compound & symmetry & theory & theoretical direct gap E$_{g}$^dir [eV] & theoretical band gap including spin-orbit coupling [eV] \\
\hline
C$_{8}$H$_{10}$N$_{4}$ & P2$_{1}$/c & HSE06 & 3.98 & 3.89 \\